Calculated properties

HSE gives MgZnPb6S6Se2 (Imm2, No. 44) (remark: doubtful: the cell and its end members may not have kept one structure) an enthalpy of mixing ΔH_mix from the Amm2 end members MgPb3S3Se and ZnPb3S3Se of 0.352 meV per atom.